Compound & Symmetry & Case & Method & Remark & Resonance frequency for phonon scattering [THz] \\
\hline
4H-SiC & P63mc & La on C's site, 4H polytype, hexagonal (h) C site, charge -1, La relaxed off the site & PBEsol (partly with r2SCAN force constants) + T-matrix & not checked against measurements; the defect's scattering is probably a little low; a weak resonance can come from the cell's size; from a small supercell, whose images affect the defect strongly & 3.1 \\
zinc-blende Ge$_{0.5}$Si$_{0.5}$ & - & Bi dopant on a Si site, modeled as ordered, charge state q = +1 & r2SCAN + T-matrix & not checked against measurements; the real, disordered material conducts heat much less well & 1.8 \\
wurtzite aluminum nitride & - & Si interstitial, defect charge of +4 & HSE06 (partly with r2SCAN force constants) + T-matrix & not checked against measurements; the defect's scattering is probably a little low; a weak resonance can come from the cell's size; rough, as an atom is too loosely held to be harmonic & 1.8 \\
diamond cubic silicon & #227 & substitutional Br, defect charge of +1 & r2SCAN + T-matrix & not checked against measurements; rough, as its electronic state depends on the k-points & 2.0 \\
zinc-blende GaAs & F-43m & Al on Ga's site, neutral & r2SCAN + T-matrix & not checked against measurements & 3.5 \\
cubic diamond (carbon) & - & substitutional F, q = +2, spin S = 1/2 & HSE06 (partly with r2SCAN force constants) + T-matrix & not checked against measurements; leaves out scattering by the defect's spin or reorientation; from a small supercell, whose images affect the defect strongly & 7.9 \\
zinc-blende BP & F-43m & Mo on B's site, charge +1, 2 unpaired electrons & PBEsol (partly with r2SCAN force constants) + T-matrix & not checked against measurements; leaves out scattering by the defect's spin or reorientation; from a small supercell, whose images affect the defect strongly & 2.8 \\
wurtzite GaN & P63mc & Er on Ga's site, neutral & HSE06 (partly with r2SCAN force constants) + T-matrix & not checked against measurements; from a small supercell, whose images affect the defect strongly & 2.6 \\